DFT results

r2SCAN+rVV10 run on Cd3Tl2Sb3 (C2/m), (20-1) surface, ending in Tl over Cd, from the bulk band edges finished: IP = 4.2 eV
r2SCAN run on (11-2) CsO8P2Ta surface (C2/m), terminated by 2 O, with O beneath, from the bulk band edges finished: IP = 8.2 eV
HSE06 run on (01-1) In2O5P surface (P-1), O-terminated, with O and In beneath, from the bulk band edges finished: IP = 7.8 eV
HSE06 run on (110) antifluorite dipotassium telluride surface, terminated by a half-occupied layer of K2Te, with K2Te beneath, from the bulk band edges finished: IP = 4.6 eV
HSE06 run on brannerite-type ZnV2O6 (C2/m), (201) surface, ending in O over O, from the bulk band edges finished: IP = 9.5 eV
r2SCAN run on (001) CuFeO3SSr2 surface (P4/nmm), terminated by a half-occupied layer of Cu, with S beneath, from the bulk band edges finished: IP = 5.0 eV
HSE06 run on (01-12) Ba4HfO6 surface (R-3c), O-terminated, with Ba and HfO beneath, from the bulk band edges finished: IP = 5.2 eV
HSE06 run on (10-2) C6H6CuN8O4 surface (P21/c), terminated by a half-occupied layer of H, with a half-occupied layer of H and CH beneath, from the bulk band edges finished: IP = 7.0 eV
HSE06 run on (001) NaFe(SO4)F·2H2O surface (P21/m), O-terminated, with O and 2 H beneath, from the bulk band edges finished: IP = 5.9 eV
r2SCAN+U run on Ba2CoGe2O7 (P-421m), (110) surface, ending in GeO over 2 O, from the bulk band edges finished: IP = 5.6 eV
r2SCAN run on MgTiIrAl (F-43m), (111) surface, ending in half a plane of Mg over Al, from the bulk band edges finished: IP = 3.4 eV
r2SCAN run on MgGeAs2 (I-42d), (101) surface, ending in half a plane of As over Mg, from the bulk band edges finished: IP = 4.6 eV
HSE06 run on (11-20) Ba4O6Pt surface (R-3c), terminated by 2 Ba, with 2 O beneath, from the bulk band edges finished: IP = 3.4 eV
r2SCAN+U run on (10-14) barium manganese carbonate surface (R-3), O-terminated, with O and O beneath, from the bulk band edges finished: IP = 5.3 eV
r2SCAN run on (001) Bi2O5Sr2 surface (P21/m), Bi-terminated, with 2 O beneath, from the bulk band edges finished: IP = 4.9 eV
r2SCAN+U run on (10-11) rhombohedral lanthanum nickel manganese oxide surface (R-3), terminated by a half-occupied layer of Ni, with O beneath, from the bulk band edges finished: IP = 4.3 eV
HSE06 run on (10-10) LaNb7O19 surface (P321), terminated by 2 O, with O and 3 O beneath, from the bulk band edges finished: IP = 7.4 eV
r2SCAN run on (100) monoclinic caesium hydrogen sulphate surface, O-terminated, with H beneath, from the bulk band edges finished: IP = 7.4 eV
r2SCAN+rVV10 run on (0001) silver(I) triflate surface (R-3), terminated by 3 F, with C beneath, from the bulk band edges finished: IP = 6.9 eV
r2SCAN+rVV10 run on (01-1) La(H2PO2)3·H2O surface (P-1), H-terminated, with H, 2 H, P and O beneath, from the bulk band edges finished: IP = 6.5 eV
r2SCAN run on Cu2HgGeTeS3 (Cm), (110) surface, ending in half a plane of Hg over S, from the bulk band edges finished: IP = 5.1 eV
HSE06 run on SrErCuS3 (Cmcm), (001) surface, ending in half a plane of SrCuS over S, from the bulk band edges (remark: 4f levels left out) finished: IP = 5.4 eV
r2SCAN run on AlVMoO7 (Pnma), (010) surface, ending in 2 O over AlVMoO3, from the bulk band edges finished: IP = 8.9 eV
r2SCAN+U run on (201) CoNb2O9Sr3 surface (C2/m), terminated by SrO (out of Sr3O3), with CoNb2O6 beneath, from the bulk band edges finished: IP = 3.8 eV
r2SCAN run on (102) AgAl2CuSe4 surface (I-42m), Se-terminated, with AgCuAl2Se2 beneath, from the bulk band edges finished: IP = 5.3 eV
r2SCAN+U run on (010) Ca2CrNbO6 surface (P21/c), terminated by 2 O, with Ca beneath, from the bulk band edges finished: IP = 5.8 eV
r2SCAN+rVV10 run on (111) BaCa2Se4Sr surface (P2/m), BaCa2Se4Sr-terminated, with BaCa2Se4Sr beneath, from the bulk band edges finished: IP = 4.7 eV
HSE06 run on (010) MgNi2O3 surface (Immm), MgNi2O3-terminated, with MgNi2O3 beneath, from the bulk band edges finished: IP = 5.8 eV
HSE06 run on (100) O8SiSn6 surface (F-43m), terminated by 2 O, with Sn beneath, from the bulk band edges finished: IP = 5.5 eV
r2SCAN run on (001) BiGaPt2Zr2 surface (I-42d), Zr2GaBi-terminated, with 2 Pt beneath, from the bulk band edges finished: IP = 4.2 eV
r2SCAN+rVV10 run on VS3 (P21/m), (10-3) surface, ending in S (out of VS) over S, S, V (out of VS) and VS, from the bulk band edges finished: IP = 5.1 eV
r2SCAN run on (010) B14CaMg surface (Imma), B-terminated, with B and 3 B beneath, from the bulk band edges finished: IP = 4.9 eV